We ran DFT-PBEsol on wurtzite-structure AlN containing 16.7 at.% magnesium and 8.33 at.% vanadium relative to total cations (no applied stress, one SQS realization with cell contents Al₃₆Mg₈V₄N₄₈, uniformly poled (one domain)) (remark: not checked against measurements) and found that its piezoelectric constant e33 is 1.71 C/m², its piezoelectric constant e31 is -0.58 C/m², its piezoelectric constant e15 is -0.27 C/m² and its piezoelectric constant e31,f of a clamped film is -1.27 C/m².

We ran DD-PBE0 on O_i defect in amorphous In-Ga-Zn oxide, cation ratio In:Ga:Zn = 1:3:2 (where the defect of charge 0 is a peroxide species, first O coordinated to Ga at 1.89 Å and In at 2.13 Å, second to Ga at 1.93 Å and In at 2.55 Å, EF at the bottom of the conduction band, with respect to 1/2 O₂) (remark: a learned potential made the glass; not checked against measurements, and a related check on crystals missed; a single hole may be bound too weakly; one site in one model) and found that its formation energy (charge -1) is -0.07 eV.

We ran detailed balance with unit sticking on rev-vdW-DF2 on CH₃Cl adsorbed on the Al-terminated (110) surface of γ-TiAl (remark: this method missed its lab check on binding energies) and found that its log10 of the desorption rate constant in s⁻¹ (200 °C) is 11.4, its log10 of the desorption rate constant in s⁻¹ (300 °C) is 11.9 and its log10 of the desorption rate constant in s⁻¹ (400 °C) is 12.1.

When L10 PdZn is calculated with r²SCAN+rVV10//rev-vdW-DF2 (remark: not checked against measurements; counts from a falsely ferromagnetic state of an element), the formation energy is -0.60 eV per atom.

We ran DFT-r2SCAN on interstitial O in beta-Si3N4 (P63/m) (neutral) and found that its distance from O to N (the nearest N) is 1.52 Å, its stretching force constant between O and N (the nearest N) is 18.4 eV/Å², its distance from O to Si (the nearest Si) is 1.80 Å and its stretching force constant between O and Si (the nearest Si) is 8.1 eV/Å².

We ran harmonic transition-state theory on RPBE//rev-vdW-DF2 on the reaction Mo((CH3)3CN)(NH3)* → Mo((CH3)3CNH)(NH2)* on Mo/N-terminated β-Mo2N(001) (remark: the program warned about an electronic state) and found that its log10 of the backward rate constant in s⁻¹ (300 °C) is -4.0.

We ran HSE06 on r²SCAN geometries on an O atom (bonded to 1 In and 3 Zn; 2.91 Å from the defect) at interstitial H (charge -1; as H on metal; nearest metals Zn at 1.7 Å, Zn at 1.8 Å, Zn at 2.5 Å, Zn at 2.6 Å and Zn at 3.0 Å) in a-InZnO (In:Zn = 1:3) (remark: such values missed their lab check; a learned potential made the glass; usually not the lowest form at this charge; includes a lasting rearrangement of the glass) and found that its quadrupole coupling C_Q of ¹⁷O is 3.19 MHz.

We ran BEEF-vdW + harmonic transition-state theory on rescaled rev-vdW-DF2 geometries and vibrations on nitrogen in-diffusion at W(110) (N coverage 1.8 × 10¹⁴ cm⁻², on-surface → subsurface (to 2.15 Å depth), lowest-energy site for each) and found that its log10 of the rate constant in s⁻¹ (200 °C) is -17.2, its log10 of the rate constant in s⁻¹ (300 °C) is -11.9 and its log10 of the rate constant in s⁻¹ (400 °C) is -8.3.

When an O atom (bonded to H and C; donating an H bond to O) of intact adsorbed HCOOH on (2×2)-O/Ru(0001) (0.25 ML, hcp hollow) (adsorbed at an areal density of 0.99/nm²) is calculated with r²SCAN+rVV10, the bond length O-H is 1.01 Å, the bond length O-C is 1.29 Å, the hydrogen-bond length from H to its acceptor (donated to O) is 1.55 Å and the height above the adsorbate-free surface's top heavy atom is 2.2 Å.

When the reaction Si-O + CH3OH → Si-OCH3 + H-O of one molecule with one Si-O bond in amorphous SiO2 (at one 1.64 Å bond picked for a low transition state, with the attacked Si bonded to 4 O, and the leaving O to 2 Si at an angle of 128° to the bond) is calculated with r²SCAN+rVV10 (remark: this method missed its lab check on reaction energies; a learned potential made the glass), the reaction energy (from the free gas and the empty glass, negative if favourable) is -0.74 eV.

We ran DFT-r2SCAN on an O atom (bonded to 3 In and 1 Ga; 3.59 Å from the defect) at an O vacancy (charge +2; the missing O was bonded to 1 In, 1 Ga and 2 Zn; nearest metals Zn at 2.0 Å, Ga at 2.1 Å, In at 2.3 Å, Zn at 2.8 Å and Zn at 3.0 Å) in amorphous In-Ga-Zn-O (In:Ga:Zn = 5:1:6) (remark: such values missed their lab check; a learned potential made the glass) and found that its quadrupole coupling C_Q of ¹⁷O is -2.12 MHz and its field-gradient asymmetry η is 0.73.

When the (101̄4)[12̄10] symmetric tilt GB in hcp Re is calculated with DFT-r2SCAN, the shortest Re-Re distance is 2.51 Å.

We ran scalar-relativistic LDA on a neutral Sc atom interacting with a neutral Ag atom in vacuum (head-on impact, CM-frame energies, lowest electronic state obtained) (remark: not checked against measurements) and found that its distance of closest approach (at 1 eV) is 1.855 Å, its distance of closest approach (at 3 eV) is 1.742 Å, its distance of closest approach (at 10 eV) is 1.540 Å, its distance of closest approach (at 30 eV) is 1.312 Å, its distance of closest approach (at 100 eV) is 1.043 Å and its distance of closest approach (at 300 eV) is 0.812 Å.

When gaseous Co(NH2NH)(acac) (acac: acetylacetonate) is calculated with ωB97X-D3(BJ) (remark: a ground state's spin is unsure), the dipole moment is 1.34 D.

We ran B2GP-PLYP-D3(BJ)//ωB97X-D3(BJ) on the gas-phase dissociative ionization e⁻ + InMe3(NCMe) → InMe3 + MeCN⁺ + 2 e⁻ (NCMe: acetonitrile) (remark: not checked against measurements) and found that its thermochemical threshold energy at 0 K is 12.55 eV.

When a bilayer of α-In2Se3-type In2S3 (fourfold side down) sliding from AbBcA BcCaB to AbBcA CaAbC stacking (sites labeled bottom to top, uppercase for anions and lowercase for cations) is calculated with optB86b-vdW (remark: not checked against measurements; rough, as the gap is nearly or fully closed; a layer's own planes slip at some shifts, so it may keep its form only by symmetry; sensitive to the choice of valence shells; a change to the β form may be easier than sliding), the sliding barrier (out of AbBcA BcCaB stacking) is 23.46 meV per unit cell, the sliding barrier per area (out of AbBcA BcCaB stacking) is 1.798 meV/Å² and the sliding barrier (out of AbBcA CaAbC stacking) is 18.98 meV per unit cell.

We ran detailed balance with unit sticking on r²SCAN+rVV10//rev-vdW-DF2 on Al(N(CH₃)₂)(C₂H₅)₂ on the Al/Sc-terminated Al₃Sc(111) surface (remark: the same calculation in rev-vdW-DF2 missed its lab check on binding energies) and found that its log10 of the desorption rate constant in s⁻¹ (200 °C) is -0.7, its log10 of the desorption rate constant in s⁻¹ (300 °C) is 2.8 and its log10 of the desorption rate constant in s⁻¹ (400 °C) is 5.3.

We ran r²SCAN-D4//ωB97X-D3(BJ) on the gas-phase dissociative electron attachment e⁻ + Mo(cod)(CO)3 → Mo(CO)3⁻ + cod (cod: 1,5-cyclooctadiene) (remark: not checked against measurements) and found that its thermochemical threshold energy at 0 K is 1.04 eV.

We ran DFT-HSE06 on H on the O site in cubic Y₂O₃ and found that its distance from the H atom to its nearest neighbour, Y (charge +1) is 2.35 Å, its displacement of the H atom from the lattice site (charge +1) is 0.03 Å, its distance from the H atom to its nearest neighbour, Y (charge -1) is 2.28 Å and its displacement of the H atom from the lattice site (charge -1) is 2.32 Å.

We ran optB88-vdW//rev-vdW-DF2 on the loss of one I atom from adsorbed ZnI₂ to the Mo(110) surface, leaving ZnI* and I* (remark: the same calculation in rev-vdW-DF2 missed its lab check; the barrier may be far too high, as the path may not begin at the reactant's lowest pose; the path may not begin at the reactant's pose; no saddle, as the path falls straight to the products) and found that its energy of the proposed path's top relative to the gas-phase reactant is -2.97 eV.

When AlN in the flat-layer P6_3/mmc-type hexagonal structure (planarity imposed), with Zn on 25% and Hf on 25% of cation sites (cell and ions relaxed to zero stress, single Al₂₄Zn₁₂Hf₁₂N₄₈ SQS cell) is calculated with DFT (LDA) (remark: the same calculation in HSE06 missed its lab check), the calculated band gap (counting any defect levels) is 0.89 eV.

We ran DFT-PBEsol on a superlattice of alternating rutile TiO₂ and GeO₂ layers in the (100) orientation (fully relaxed P2/m cell, 3/3 cation-plane repeat, ideal rutile coordinate system) (remark: not checked against measurements) and found that its lattice constant a is 4.523 Å, its lattice constant b is 4.507 Å, its lattice constant c is 2.907 Å, its volume per formula unit is 29.63 Å³ and its largest deviation of a cell angle from 90° is 0.1 degrees.

We ran harmonic transition-state theory on optB88-vdW//rev-vdW-DF2 on the elementary step *SiCl₃ → *SiCl₂ + *Cl on the Ni/Si-terminated (010) facet of NiSi in the cell setting with b < a < c (remark: the same calculation in rev-vdW-DF2 missed its lab check on barriers) and found that its log10 of the forward rate constant in s⁻¹ (200 °C) is 10.3, its log10 of the forward rate constant in s⁻¹ (300 °C) is 10.6, its log10 of the forward rate constant in s⁻¹ (400 °C) is 10.8 and its log10 of the backward rate constant in s⁻¹ (300 °C, per site at unit coverages) is 4.8.

We ran PBE0-D3(BJ)//ωB97X-D3(BJ) on the gas-phase dissociation AlCl3(NHMe2) → AlCl2(NHMe2) + Cl (remark: not checked against measurements) and found that its bond dissociation energy at 0 K is 5.26 eV.

When substitutional N_O defect at the (010) 180° domain wall of Pca2_1 Hf₀.₅Zr₀.₅O₂ (with the tetragonal pattern reversed and the polar layers in register, which is locally Pbca, cations ordered in planes that alternate along c, at +1% biaxial strain across the polar axis, charge -1, defect at (0.25, 0.25, 0.25) of the non-polar parent's cell, 4-fold O site, one defect per 53 Å² of wall, wall moving with oxygen crossing the cation plane) is calculated with LDA on r²SCAN+rVV10 geometries (remark: not checked against measurements), the barrier for the same area of wall without the defect is 0.783 eV.

We ran HSE06 on r²SCAN+rVV10 geometries on wurtzite Al0.75Sc0.25N with O on 6.25% of the anion sites and compensating vacancies on 2.08% of the cation sites (stress-free, one quasi-random Al35Sc12N45O3 cell, lowest unconstrained path found for polarization reversal in 48 formula units) and found that its calculated band gap (at the transition state) is 4.39 eV.

When tetragonal (P42/nmc) ZrO2 (clamped to the polar phase's (001) plane at +2% biaxial strain, in its own lowest orientation) is calculated with r²SCAN+rVV10 (remark: this method missed its lab check; the tetragonal cell is distorted, and is tetragonal only on average), the mean static permittivity (at fixed strain) is 18.6, the static permittivity normal to the film (at fixed strain, with its fourfold axis in the film's plane) is 20.3, the lowest principal static permittivity (at fixed strain) is 14.6, the middle principal static permittivity (at fixed strain) is 20.1 and the highest principal static permittivity (at fixed strain) is 21.0.

When the gas-phase ion-pair formation e⁻ + VOBr2 → VOBr⁺ + Br⁻ + e⁻ is calculated with CCSD(T)//ωB97X-D3(BJ) (remark: not checked against measurements; some of this molecule's thresholds have a large triples correction), the thermochemical threshold energy at 0 K is 8.91 eV.

We ran DFT-r2SCAN on substitutional F on the O site in amorphous In-Ga-O (In:Ga = 1:2) (relative to half a molecule each of F₂ and O₂, electron chemical potential at the CBM, O site originally bonded to Ga at 1.86, 1.87 and 2.06 Å) (remark: a learned potential made the glass; not checked against measurements; one site in one model) and found that its formation energy (charge +1) is -0.95 eV.

We ran B2GP-PLYP-D3(BJ)//ωB97X-D3(BJ) on the gas-phase dissociative ionization e⁻ + i-C3F7OCH3 → i-C3F7⁺ + OCH3 + 2 e⁻ (parent molecule: heptafluoroisopropyl methyl ether) (remark: this method's mean absolute error is over its lab check's limit) and found that its thermochemical threshold energy at 0 K is 13.89 eV.

When the SiH + Br⁺ + 2e⁻ channel in the electron ionization of gas-phase SiHBr is calculated with CCSD(T)//ωB97X-D3(BJ) (remark: not checked against measurements), the thermochemical threshold energy at 0 K is 15.37 eV.

We ran DFT-r2SCAN on CaPdIn₄ (Cmcm) (structure optimized with r2SCAN, axes chosen so that b > c > a) and found that its mean Fermi velocity is 9.34 ×10⁵ m/s.